First-principles data

compound, symmetry, system, theory, result
hcp Cu, -, "+3% biaxial strain in the (11-20) plane, other dimensions held", DFT-LDA, DOS within ~0.2 eV of E_F 0.320 states/eV per atom; mean carrier speed at the Fermi energy 9.957 10⁵ m/s; E_strained − E_unstrained 22.76 meV/atom; avg. in-plane stress (+ = tension) 10.20 GPa
monoclinic GeBr4, "P2_1/c, monoclinic", +3% biaxial strain in the (001) plane, DFT-LDA, E_strained − E_unstrained 3.134 meV/atom; avg. in-plane stress (+ = tension) 0.493 GPa
monoclinic Sn2Si3, "C2/m, monoclinic", -, DFT (r2SCAN), calculated E_g (direct) 0.486 eV
orthorhombic ScNbZr2Cl6, "Amm2, orthorhombic", at 1.5 GPa, DFT (r2SCAN), DOS within ~0.2 eV of E_F 0.413 states/eV per atom